When CH3C(CH3)N(ads) → CH3C(CH2)N(ads) + H(ads) on Si-terminated TaSi2(10-12) is calculated with harmonic transition-state theory on RPBE//rev-vdW-DF2, the log10 of the forward rate coefficient in s⁻¹ at 200 °C is -2.2, the log10 of the forward rate coefficient in s⁻¹ at 300 °C is 0.3 and the log10 of the forward rate coefficient in s⁻¹ at 400 °C is 2.0. When Co(tmeda)Cl2 + Al(C2H5)3 → Co(tmeda)Cl + Al(C2H5)3Cl with each species adsorbed on Al/Co-terminated CoAl(110) (tmeda: tetramethylethylenediamine) is calculated with harmonic transition-state theory on rev-vdW-DF2 (remark: this method missed its lab check on barriers; only an estimate, as no saddle converged), the log10 of the forward reaction rate per site in s⁻¹ at unit coverages and 200 °C is -0.5, the log10 of the forward reaction rate per site in s⁻¹ at unit coverages and 300 °C is 1.4, the log10 of the forward reaction rate per site in s⁻¹ at unit coverages and 400 °C is 2.8 and the base-10 logarithm of the per-site reverse rate constant in s⁻¹ at 300 °C and unit coverages is -1.4.